crystal & method & remark & thermochemical threshold energy at 0 K [eV] \\
\hline
gas-phase ion-pair formation e⁻ + SiCpF → SiF⁺ + Cp⁻ + e⁻ & B2GP-PLYP-D3(BJ)//ωB97X-D3(BJ) & not checked against measurements & 8.81 \\